Task: estimate the HSE06 result for GeN4TiZn2 [I-4].
Answer: bulk modulus in HSE06 178 GPa, shear modulus in HSE06 80 GPa and Young's modulus in HSE06 209 GPa

Q: What does HSE06 give for BCsO2 [Cmc21]?
A: The bulk modulus in HSE06 is 34 GPa, the shear modulus in HSE06 is 13 GPa and the Young's modulus in HSE06 is 34 GPa.

Task: estimate the HSE06 result for Ag2CaLu2S5 [C2/m].
Answer: bulk modulus in HSE06 62 GPa, shear modulus in HSE06 30 GPa and Young's modulus in HSE06 79 GPa

Task: estimate the HSE06 result for AlCo2O6Tl [C2/m].
Answer: bulk modulus in HSE06 150 GPa, shear modulus in HSE06 76 GPa and Young's modulus in HSE06 195 GPa